Calculated properties

Task: estimate the r2SCAN result for InBPAs (Pmn21).
Answer: volume 19.0 Å³ per atom

Task: estimate the EAM (force field) result for PtAg (R-3m) (-0.5% biaxial strain in the (0001) plane).
Answer: volume 15.6 Å³ per atom

Task: estimate the LDA result for tetragonal Na₂TlNbO₄ (No. 121) (+2% biaxial strain in the (110) plane, other dimensions held).
Answer: mean electron mass 0.64 electron masses

Q: What does rev-vdW-DF2 give for demicheleite-(Br) (BiSBr) (+2.4% biaxial strain in the (010) plane)?
A: The energy relative to the unstrained cell is 3.284 meV/atom and the mean in-plane stress, positive in tension is 0.842 GPa.

Task: estimate the HSE06 result for orthorhombic CaSiOSe₂ (No. 19).
Answer: theoretical band gap 4.45 eV

Task: estimate the HSE06 result for ZrTe3Se (Ama2).
Answer: theoretical band gap 0.00 eV

Q: What does PET-OMat-S (machine-learned potential) give for tetragonal Sc₄CP₂ (No. 139)?
A: The bulk modulus is 101 GPa.

Task: estimate the PBEsol result for tetragonal KGaSe₂ (No. 122).
Answer: elastic constant C44 13.02 GPa

Q: What does HSE06 give for tetragonal CdCoOS (No. 129)?
A: The net moment is 0.71 μB per atom.

Q: What does BEEF-vdW give for orthorhombic TiPdGe (No. 62) (+1% uniaxial strain along [001]) (remark: doubtful: the average over energy may be far from the value at the Fermi level itself, and can even change the other way)?
A: The density of states within about 0.4 eV of the Fermi level is 0.510 states/eV per atom.

Q: What does MACE-MPA-0 (machine-learned potential) give for Ba3CaRu2Se9 (P-3m1)?
A: The energy of formation is -0.94 eV per atom.

Q: What does DD-PBE0 give for monoclinic SiO₂ (No. 4) (+1.5% shear strain between [100] and [010])?
A: The theoretical band gap is 10.30 eV.
In the lab, unstrained SiO2 (phase not stated) shows a band gap of 9.0 eV (300 K).